Compound	Space group	System	Theory	Remark	Result
ordered MgTe0.75Se0.25	P-4m2	-	r²SCAN+rVV10	-	energy of formation -1.12 eV/atom
CoZn3	Pm-3m	(111)-oriented surface, slab: large	RPBE	relaxed again to a volume 8% larger than its try's	adsorption energy of H by RPBE -0.18 eV; adsorption energy of CH3 by RPBE 1.11 eV; adsorption energy of H less that of CH3 by RPBE -1.29 eV
Ni9O14	P-1	-	r²SCANh	-	energy of formation -1.11 eV/atom
AcO	P-3m1	-	r²SCAN+rVV10	-	energy of formation -2.98 eV/atom
TlLa15BiIn15O48	P1	-	HSE06 hybrid DFT	-	energy of formation -2.47 eV/atom
ZnScGaTiO6	P2/m	-	r2SCAN meta-GGA	-	net moment 0.00 μB/atom
GaAsO4	C222_1	-	G0W0 from r²SCAN (with r²SCAN's spin-orbit coupling added)	-	theoretical least direct gap by G0W0 with spin-orbit coupling 6.71 eV; theoretical excess of the least direct gap over the band gap by G0W0 with spin-orbit coupling 0.00 eV
MgPtTeO6	P-31c	-	r2SCAN meta-GGA	-	shear modulus 74 GPa; Young's modulus 188 GPa
Pd4AsS7	P21	-	r2SCAN meta-GGA	-	shear modulus 32 GPa; Young's modulus 80 GPa
PdSnS	Pca2_1	-	r2SCAN meta-GGA	-	density 7.25 g/cm³; energy above competing phases -36 meV/atom; cohesive energy 3.96 eV/atom
Sc5GeNb18S36	P312	-	r²SCAN+rVV10	-	energy of formation -1.55 eV/atom
Nb2Fe2CoSi	Cmcm	(111)-oriented surface	r2SCAN meta-GGA	-	surface energy 2.70 J/m2
ordered In1.5Ga0.5O3	Ia-3	-	r2SCAN meta-GGA	-	density 6.91 g/cm³; energy above competing phases 39 meV/atom; cohesive energy 4.58 eV/atom
SnIrBr5	P21	-	r2SCAN meta-GGA	with spin-orbit coupling	energy above competing phases 31 meV/atom
ordered AcTe0.5Se0.5	R-3m	-	r²SCAN+rVV10	-	volume 34.1 Å³/atom
Li3LaN2	P-3m1	(0001)-oriented surface	r2SCAN meta-GGA	may be polar	surface energy 1.36 J/m2
MnZn7In15Sn8BiSb32	P1	-	r²SCAN+rVV10	-	volume 33.2 Å³/atom
InNb3O8	P21/m	-	r2SCAN meta-GGA	-	volume 15.8 Å³/atom
V2Te3	C2/m	(100)-oriented surface	r²SCAN+rVV10	-	work function 5.05 eV
Rh5Cd2SiB2	P4/mbm	-	r2SCAN meta-GGA	-	shear modulus 90 GPa; Young's modulus 237 GPa
KAg2VO4	I-42d	-	r²SCAN+rVV10	-	density 5.42 g/cm³; cohesive energy 4.54 eV/atom
Ca3Pt2	P4/mbm	-	r2SCAN meta-GGA	-	energy of the cheapest swap of two unlike atoms 2.07 eV
MgNi8Pt19Ag8	P-3m1	-	r2SCAN meta-GGA	-	shear modulus 67 GPa; Young's modulus 181 GPa
pyrite-type SiO2	-	-	TASK	-	theoretical excess of the least direct gap over the band gap in TASK 0.00 eV
Ti4N5	I4/m	(001) surface	r2SCAN meta-GGA	on (001), N next to Ti, H to N and Ti	barrier to splitting adsorbed NH3 in r2SCAN 0.75 eV; transition-state energy for splitting NH3 in r2SCAN -0.1 eV
Mg2SnO4	P4_122	-	HSE06 hybrid DFT	-	energy of formation -2.34 eV/atom
Sc7Hf12TiMo4N24	P1	(01-1)-oriented surface	r2SCAN meta-GGA	-	surface energy 2.13 J/m2
AgCu2TaSe4	P-42m	-	r2SCAN meta-GGA	-	theoretical band gap 1.73 eV
Nb5GaGe3	P6_3/mcm	(11-22)-oriented surface	r2SCAN meta-GGA	-	surface energy 1.76 J/m2
V4O	P4/nmm	-	r2SCAN meta-GGA	-	bulk modulus 151 GPa
MgMnAl4Te8	P-4	(110)-oriented surface	r2SCAN meta-GGA	-	adsorption energy of whole NH3 in r2SCAN -1.43 eV
ZrPtB	P-3m1	no spin	r2SCAN meta-GGA	-	density 11.70 g/cm³; cohesive energy 6.64 eV/atom; states at Fermi level 0.315 per eV per atom